Calculated properties

GGA-PBEsol predicts that monoclinic AlGa2In3P6(1 0 0) surface (space group C2) (18.0 Å film) has a CBM depth below vacuum of 4.17 eV.

PET-OMat-S (machine-learned potential) gives tetragonal NiFe2NO (space group I4mm) (remark: doubtful: it relaxed to a cell whose proportions differ from the given one's by over 8%) a polycrystalline shear modulus in the Voigt-Reuss-Hill approximation of 55.13 GPa, a polycrystalline Young's modulus (Hill) of 139.3 GPa, an elastic constant C11 of 224.8 GPa, an elastic constant C12 of 29.56 GPa, an elastic constant C13 of 48.75 GPa and an elastic constant C33 of 181.8 GPa.

LDA gives orthorhombic Cu5IrMoW (space group Amm2) (remark: doubtful: it includes the strain energy of another functional's geometry) an E_form of 0.25 eV/atom.

SevenNet-0 (machine-learned potential) predicts that Cs2PdHgI3Cl3 (space group Fmm2) has an E_form of -1.08 eV/atom.

r²SCAN gives monoclinic ordered Sn0.25Si0.125Ge0.625 (space group Cm) a computed bandgap energy of 0.00 eV.

HSE predicts that Ba2SrPbHf4O12 (space group I4/mmm) has a computed bandgap energy of 5.25 eV.

MACE-MPA-0 (machine-learned potential) gives tungsten-site molybdenum (MoW) in orthorhombic tungsten tetraboride (space group Immm) (under +1.5% of biaxial strain in the (001) plane, 1 in 6) a substitution energy E_sub of -0.69 eV.

HSE06@PBE gives Sb4S3Te3 (space group C2/m) a computed bandgap energy of 0.68 eV.